First-principles data

| Formula | Symmetry | System | Theory | Result |
|---|---|---|---|---|
| galena (PbS) | Fm$\bar{3}$m | As-on-S substitution, 1 in 16 | DFT (PBE) | a-axis lattice constant 6.001 angstrom; ⟨d⟩ from the doped site to its 6 NNs 2.974 angstrom; change in average atomic volume -0.584 % |
| ZrSnTe | P4/nmm | Pb-on-Zr substitution, 1 in 8 | DFT (PBE) | a-axis lattice constant 4.146 angstrom; unit cell dimension c 8.908 angstrom; ⟨d⟩ from the doped site to its 9 NNs 3.242 angstrom; change in average atomic volume 3.261 % |